According to DFT (PBEsol), YMn₆Sn₆ (Y166) (P6/mmm) has a computed electronic band gap of 0.00 eV.